First-principles data

H-terminated Si(110) (initially one H per surface Si) with 7.2 H atoms per nm² replaced by F, recoil ejection of SiF from the surface, T = 0 K, supercell area 1.25 nm², one trajectory following a 8.874 eV outward normal recoil of the whole SiF species, with its Si atom 1.33 Å deeper than the topmost atom and 3 Si–Si bonds to the surface by r2SCAN molecular dynamics => potential energy gain after 8.79 fs 0.89 eV, potential energy gain after 17.79 fs 2.39 eV, potential energy gain after 29.79 fs 4.11 eV, potential energy gain after 41.79 fs 5.18 eV, potential energy gain after 59.79 fs 6.36 eV, potential energy gain after 82.29 fs 7.14 eV